Simulation summary

## [Sc(NH₂OH)(H₂O)₆]3+ in water, capped octahedral, singlet, ligand bound by 1 O on N, protonated at amine N; ligand, in any protonation state: hydroxylamine
B3LYP-D4/C-PCM with 12 explicit outer waters results
remark: a structure keeps a stray imaginary mode
mean bond length from Sc to the ligand's O on N: 2.118 Å
average Sc–OH₂ bond length: 2.205 angstrom
number of H-bonds donated by the solute to the outer waters: 11
number of hydrogen bonds accepted from outer-sphere water molecules: 1